Cu (Fm-3m), Mg-C pair (Mg on Cu's site and interstitial C), 108-site supercell, 4.04 Å apart, sharing 1 host neighbour, C beside 6 Cu; RPBE on rescaled r2SCAN geometries (remark: not checked against measurements); binding energy (positive if they attract): 0.014 eV